formula  system  theory  remark  electronic reaction energy [eV]  reaction free energy with each gas at 1 bar (200 °C) [eV]  reaction free energy with each gas at 1 bar (300 °C) [eV]  reaction free energy with each gas at 1 bar (400 °C) [eV]
reaction Ir(cod)Cp(g) + 13 (CH3)2NNH2(g) → Ir(s) + 13 CH3NCH2(g) + 13 HCN(g) + 43/2 H2(g)  cod: 1,5-cyclooctadiene  optB88-vdW//rev-vdW-DF2  this method missed its lab check, putting depositions too far uphill  21.66  -8.20  -13.11  -18.09
reaction Ru(EtCp)(dmpd)(g) + 28 O3(g) → Ru(s) + 14 CO2(g) + 10 H2(g) + 28 O2(g)  dmpd: 2,4-dimethylpentadienyl  r²SCAN+rVV10//rev-vdW-DF2  this method missed its lab check, putting depositions too far uphill  -103.33  -119.52  -122.62  -125.69
reaction MoH2Cp2(g) + 5 HCHO(g) → Mo(s) + 5 C2H2(g) + 5 CO(g) + 6 H2(g)  -  rev-vdW-DF2  this method missed its lab check, putting depositions too far uphill  12.80  4.53  3.08  1.62
the reaction 2 Ru(chd)(CO)3(g) + Si3H8(g) → Ru2Si3(s) + 2 C6H6(g) + 6 CO(g) + 6 H2(g)  chd: 1,3-cyclohexadiene  r²SCAN+rVV10//rev-vdW-DF2  this method missed its lab check, putting depositions too far uphill  1.92  -5.59  -6.96  -8.32
MoSi$_2$(s) formation via MoCl$_5$(g) + 13/4 SiH$_3$Cl(g) → MoSi$_2$(s) + 5/4 SiCl$_4$(g) + 13/4 H$_2$(g) + 13/4 HCl(g)  -  rev-vdW-DF2  this method missed its lab check, putting depositions too far uphill  -2.63  -4.32  -4.64  -4.97
reaction Rh(cod)Cp(g) + 13 NH3(g) → Rh(s) + 13 HCN(g) + 43/2 H2(g)  cod: 1,5-cyclooctadiene  r²SCAN+rVV10//rev-vdW-DF2  this method missed its lab check, putting depositions too far uphill  31.00  12.65  9.87  7.03
reaction 13/15 Al3Ta(s) + TaCl5(g) → 5/3 AlCl3(s) + 14/15 Ta2Al(s)  -  r²SCAN+rVV10//rev-vdW-DF2  this method missed its lab check, putting depositions too far uphill  -2.96  -1.84  -1.63  -1.41
reaction Ni(dmap)2(g) + 6 SiH2Cl2(g) → NiSi2(s) + 2 CH3N(CH3)CH2C(CH3)O(g) + 4 SiHCl3(g) + 5 H2(g)  dmap: 1-dimethylamino-2-propoxide  rev-vdW-DF2  this method missed its lab check, putting depositions too far uphill  -0.54  -3.61  -4.14  -4.69
reaction 21/10 [AlCl3]2(g) + TiI4(g) + 7/2 H2(g) → TiAl(s) + 14/5 AlCl2I(g) + 2/5 AlI3(g) + 7 HCl(g)  -  rev-vdW-DF2  this method missed its lab check, putting depositions too far uphill  9.72  6.84  6.26  5.69
reaction Ti(N(CH3)2)3Cp(g) + 2/3 Si3H8(g) → TiSi2(s) + 3 CH3NCH2(g) + 5/2 C2H4(g) + 5/3 H2(g)  -  RPBE//rev-vdW-DF2  this method missed its lab check, putting depositions too far uphill  2.49  -1.59  -2.37  -3.15
reaction 1/2 NiSi(s) + SiH2Cl2(g) → 1/2 NiSi2(s) + 1/2 SiCl4(g) + H2(g)  -  r²SCAN+rVV10//rev-vdW-DF2  not checked against measurements  -0.14  -0.33  -0.36  -0.39